{"compound": "methylated amorphous SiO2 with 2.8 Si-CH3/nm² and 1.4 OH/nm² (model of SiOCH)", "system": "(1-ethyl-1,4-cyclohexadiene)(ethylbenzene)ruthenium adsorbed on a full inhibitor layer of acetic acid (bound by AcOH + OH* → C2H3O2* + H2O; 0.7 per nm²), simulation cell cross-section 1.45 nm²", "method": "optB88-vdW//r2SCAN+rVV10", "remark": "not checked against measurements; crowded by its periodic images; one patch of a glass that a learned potential made; the slab may have a lower form", "molecular adsorption energy (negative if bound) [eV]": -1.08}